First-principles data

When Pd4Hf3Ge2Si2 (C2/m) is calculated with r2SCAN, the density of states within about 0.4 eV of the Fermi level is 0.293 states/eV per atom.

We ran vdW-DF3-opt2 on a neutral sulfur vacancy (VS) (site 4 of 7) in W3TaS7Te (P1) (24-atom cell) and found that its density of states within about 0.4 eV of the Fermi level is 0.194 states/eV per atom.

We ran LDA on a neutral selenium self-interstitial (Se_i) in Pt3Sn2S2Se8 (P3m1) (45-atom cell) and found that its density of states within about 0.4 eV of the Fermi level is 0.194 states/eV per atom.

When CuIr4Y2P3 (P-4m2) is calculated with HSE06, the density of states within about 0.4 eV of the Fermi level is 0.222 states/eV per atom.

When Co8NbTa3 (P-4m2) is calculated with N12, the density of states within about 0.4 eV of the Fermi level is 1.570 states/eV per atom, the spin polarisation near the Fermi level is -5.28 % and the largest spin moment on one atom is 0.177 μB.

We ran r2SCAN+rVV10 on Ge2BiInTe5 (P3m1) and found that its density of states within about 0.4 eV of the Fermi level is 0.275 states/eV per atom.

We ran HSEsol+SOC on a neutral barium vacancy (VBa) (site 2 of 2) in NbSc2Ba3O9 (P-3m1) (30-atom cell) and found that its density of states within about 0.4 eV of the Fermi level is 0.506 states/eV per atom.

We ran SOGGA on an antimony atom occupying a polonium lattice site (SbPo) in TiPo (P63/mmc) (1 in 18) (remark: doubtful: the cells may differ in a second way, such as a distortion that only some of them made, so their differences needn't come from the stated change) and found that its density of states within about 0.4 eV of the Fermi level is 1.138 states/eV per atom.

We ran r2SCAN on Ca3AlO (Pm-3m) and found that its density of states within about 0.4 eV of the Fermi level is 0.504 states/eV per atom.

We ran r2SCAN+D4 on a neutral silver vacancy (VAg) (site 1 of 4) in BiIn2Ag9 (P4/mmm) (24-atom cell) and found that its density of states within about 0.4 eV of the Fermi level is 0.312 states/eV per atom.

We ran PBEsol on Sc5PBi4 (Immm) and found that its density of states within about 0.4 eV of the Fermi level is 0.271 states/eV per atom.

When Ru4Co3NiAl8 (I4/mmm) is calculated with AM05, the density of states within about 0.4 eV of the Fermi level is 0.601 states/eV per atom.

We ran HSE06 on a neutral zirconium vacancy (VZr) (site 1 of 4) in Zr8C4O (P-4m2) (26-atom cell) and found that its density of states within about 0.4 eV of the Fermi level is 0.380 states/eV per atom.

When AlCrTa6C4 (P-6m2) is calculated with mBEEF, the density of states within about 0.4 eV of the Fermi level is 0.317 states/eV per atom.

We ran HSE06 on a neutral zirconium vacancy (VZr) in ZrLaGe (I4/mmm) (30-atom cell) and found that its density of states within about 0.4 eV of the Fermi level is 0.946 states/eV per atom.

When NbTi2SiC4 (Pm) is calculated with optB88-vdW (remark: doubtful: the cells may differ in a second way, such as a distortion that only some of them made, so their differences needn't come from the stated change), the density of states within about 0.4 eV of the Fermi level is 0.387 states/eV per atom.

When Ba2SnPbRh2Ge4 (Amm2) is calculated with WC, the density of states within about 0.4 eV of the Fermi level is 0.423 states/eV per atom and the energy of mixing from BaSnRhGe2 and BaPbRhGe2 in the I4mm structure is -0.355 meV/atom.

We ran PBEsol on Au6Ba2SiGe (P4mm) and found that its density of states within about 0.4 eV of the Fermi level is 0.419 states/eV per atom and its energy of mixing from BaAu3Ge and BaAu3Si in the P4/nmm structure is -1.428 meV/atom.

We ran LDA on a neutral copper-on-scandium antisite defect (CuSc) in CuNi4Sc (F-43m) (24-atom cell) and found that its density of states within about 0.4 eV of the Fermi level is 0.986 states/eV per atom.

We ran rVV10 on Sn3Zr2S3Se7 (P1) (remark: doubtful: it relaxed to a cell whose proportions differ from the given one's by over 8%) and found that its density of states within about 0.4 eV of the Fermi level is 0.274 states/eV per atom.

When a neutral Sr vacancy in SrZn3Sb3 (R-3) (28-atom cell) is calculated with HSE12s, the density of states within about 0.4 eV of the Fermi level is 0.414 states/eV per atom.

When Ba2Rh5Ge4 (Fmmm) is calculated with PBEsol, the density of states within about 0.4 eV of the Fermi level is 0.408 states/eV per atom.

When P substituting for C (next to 3 Mo and 1 Si) in MoSi2C3 (P63mc) (1 in 24) is calculated with LDA, the density of states within about 0.4 eV of the Fermi level is 0.324 states/eV per atom.

We ran LDA on VZr3N (C2/m) and found that its density of states within about 0.4 eV of the Fermi level is 0.882 states/eV per atom.

We ran PBEsol on a neutral platinum-on-iron antisite defect (PtFe) (site 2 of 3) in Al4PtFe3 (P4/mmm) (32-atom cell) and found that its density of states within about 0.4 eV of the Fermi level is 0.761 states/eV per atom, its spin polarisation near the Fermi level is -22.24 % and its largest spin moment on one atom is 0.564 μB.

When a neutral antimony-on-cobalt antisite defect (SbCo) in CoFeTi2Sb2 (R3m) (24-atom cell) is calculated with GAM, the density of states within about 0.4 eV of the Fermi level is 0.387 states/eV per atom, the net spin moment of the cell is 0.000 μB and the largest spin moment on one atom is 0.006 μB.

When Ir2V4NbZr (Pm) is calculated with MS1, the density of states within about 0.4 eV of the Fermi level is 0.748 states/eV per atom.

We ran PBEsol on InNi2La (P63/mmc) and found that its density of states within about 0.4 eV of the Fermi level is 0.700 states/eV per atom.

When a neutral N interstitial in LaRh6Ge4 (P-6m2) (33-atom cell) is calculated with rev-vdW-DF2, the density of states within about 0.4 eV of the Fermi level is 0.434 states/eV per atom.

When a neutral Zr interstitial in Zr3Ge (P1) (32-atom cell) is calculated with r2SCAN, the density of states within about 0.4 eV of the Fermi level is 0.849 states/eV per atom.

We ran r2SCAN on a gallium atom occupying an indium lattice site (GaIn) in In2PdZr (P4/mmm) (1 in 16) and found that its density of states within about 0.4 eV of the Fermi level is 0.416 states/eV per atom.

When Hf2ZrTi3Sn3 (Amm2) is calculated with r2SCAN, the density of states within about 0.4 eV of the Fermi level is 0.642 states/eV per atom and the energy of mixing from ZrTiSn and HfTiSn in the P-62m structure is 0.335 meV/atom.